Calculated properties

According to PBEsol ΔSCF on r2SCAN+rVV10 geometries, a surface W atom (bonded to H and 10 W, and to Cl of the adsorbate; level with the adsorbate-free surface's top heavy atom) beside reacted HCl (split into Cl (on W) and H (on W)) on bare W(110) (coverage 0.88 per nm²) (remark: its lab check passed, but had no case like this; other products may be lower) has a W 4f7/2 core-level binding energy (CLBE, Fermi-level reference, aligned to one measured peak) of 31.32 eV and a W 4f7/2 binding energy shift relative to the substrate peak of -0.07 eV.